Simulation summary

| Formula | Space group | System | Functional | Remark | Result |
|---|---|---|---|---|---|
| LiY2AlO | P4/mmm | (101) surface | r²SCAN | - | E_surf 1.4 J/m^2 |
| RuPS | P213 | - | r2SCAN+rVV10 | - | first-stage gravimetric sulfur release capacity 19.5 % |
| Mg3FeO4 | C2/m | - | r2SCAN+U | - | theoretical density 4.19 g/cc; energy relative to competing phases 12 meV/atom |
| Zn6Rh5Ni | Immm | - | r²SCAN | - | modulus of rigidity (G) 80 GPa; modulus of elasticity in tension 210 GPa |
| inverse spinel NiFe2O4 | Imma | (013) surface | r2SCAN+U | may be polar | E_surf 1.7 J/m^2 |
| CrIn3O6 | R-3 | - | r²SCAN | the magnetic order is undecided | total magnetic moment per atom 0.0 Bohr magnetons per atom |
| rhombohedral BiFeO3 | R3c | - | spin-polarised G0W0 from HSE06 | - | energy of the lowest unoccupied d state relative to the CBM (G0W0 on HSE06) 0.00 eV |
| BaKP | P-62m | - | r²SCAN | - | total magnetic moment per atom 0.0 Bohr magnetons per atom |